With DFT (PBEsol), we obtain for SbGaAl2N4 (space group P-42m) a crystal density of 5.009 g/cc, a nearest-neighbor distance averaged over all atoms of 1.972 Å, a unit-cell parameter a of 4.627 Å, a lattice parameter c of 4.668 Å and an average distance from the Sb site to its 4 nearest neighbors of 2.208 Å.